Simulation summary

Ti2AlN [P63/mmc]; r²SCAN, from the Fermi surface; average plasma frequency 3.95 eV